Computed values

amorphous SiO2 with 4.1 OH per nm², reaction O-H* + Si3H8 → O-SiH2(SiH3)* + SiH4 (first ligand exchange), 1.45 nm² cell by r2SCAN+rVV10 (remark: one patch of a glass that a learned potential made) → Hirshfeld charge of the reacting H atom (at the transition state) 0.10 e, highest occupied level of the slab (after the step, with any gaseous product gone, relative to vacuum) -7.65 eV, lowest unoccupied level of the slab (after the step, with any gaseous product gone, relative to vacuum) -2.03 eV, change in the cell's outward dipole (after the step, with any gaseous product gone, from the surface before the step) -0.08 e Å